Computed values

When an O atom (neighbours Ga at 1.85 Å (which has 3 O), Ga at 1.87 Å (4 O), In at 2.13 Å (5 O); 3.13 Å from the defect) at an O vacancy holding one H (charge 0; as H on metal; the missing O was bonded to 2 Ga and 1 Zn; nearest metals Ga at 1.7 Å, Ga at 1.8 Å, Zn at 2.0 Å, Ga at 3.5 Å and Zn at 3.6 Å) in amorphous multicomponent oxide with In, Ga and Zn cations in a mole ratio of 1:3:2 is calculated with r²SCAN (remark: not checked against measurements; a learned potential made the glass; this form is never the stable one in HSE06), the ¹⁷O isotropic hyperfine coupling constant is -56.2 MHz, the principal value of A(¹⁷O) with the smallest magnitude is -44.6 MHz, the intermediate-magnitude principal value of the ¹⁷O hyperfine tensor is -45.2 MHz and the ¹⁷O hyperfine coupling A_zz (largest-magnitude principal value) is -78.7 MHz.

When an O atom (neighbours Ga at 1.83 Å (which has 4 O), Zn at 1.96 Å (4 O), In at 2.11 Å (3 O); 1.76 Å from the defect) at an O vacancy (charge +1; the missing O was bonded to 1 In, 1 Ga and 2 Zn; nearest metals Zn at 2.1 Å, Ga at 2.2 Å, In at 2.4 Å, Zn at 2.9 Å and Zn at 2.9 Å) in low-density a-InGaZnO₄ model with ρ = 4.75 g·cm⁻³ is calculated with LAK on r2SCAN geometries (remark: not checked against measurements; a learned potential made the glass; this form is never the stable one in HSE06), the ¹⁷O isotropic hyperfine coupling constant is -70.5 MHz, the principal value of A(¹⁷O) with the smallest magnitude is -59.8 MHz, the intermediate-magnitude principal value of the ¹⁷O hyperfine tensor is -60.5 MHz and the ¹⁷O hyperfine coupling A_zz (largest-magnitude principal value) is -91.1 MHz.

We ran r²SCAN on an O atom (neighbours Ga at 1.85 Å (which has 4 O), Zn at 1.98 Å (4 O), Zn at 2.05 Å (3 O), Zn at 2.13 Å (3 O); 3.21 Å from the defect) at an O vacancy (charge +1; the missing O was bonded to 1 Ga and 3 Zn; nearest metals Zn at 2.0 Å, Zn at 2.1 Å, Zn at 2.3 Å, Zn at 3.0 Å and Ga at 3.0 Å) in amorphous Ga-Zn-O with Ga:Zn = 1:2 (remark: not checked against measurements; a learned potential made the glass; this form is never the stable one in HSE06) and found that its ¹⁷O isotropic hyperfine coupling constant is -44.1 MHz, its principal value of A(¹⁷O) with the smallest magnitude is -32.3 MHz, its intermediate-magnitude principal value of the ¹⁷O hyperfine tensor is -32.4 MHz and its ¹⁷O hyperfine coupling A_zz (largest-magnitude principal value) is -67.6 MHz.

We ran r²SCAN on an O atom (neighbours In at 2.05 Å (which has 4 O), In at 2.16 Å (6 O), In at 2.16 Å (5 O); 3.52 Å from the defect) at an O vacancy (charge +1; the missing O was bonded to 4 In; nearest metals In at 1.9 Å, In at 2.2 Å, In at 2.3 Å, In at 2.6 Å and In at 3.6 Å) in am-In₂O₃ (remark: not checked against measurements; a learned potential made the glass; it may ionize in a larger cell; this form is never the stable one in HSE06) and found that its ¹⁷O isotropic hyperfine coupling constant is -16.0 MHz, its principal value of A(¹⁷O) with the smallest magnitude is -7.8 MHz, its intermediate-magnitude principal value of the ¹⁷O hyperfine tensor is -7.9 MHz and its ¹⁷O hyperfine coupling A_zz (largest-magnitude principal value) is -32.3 MHz.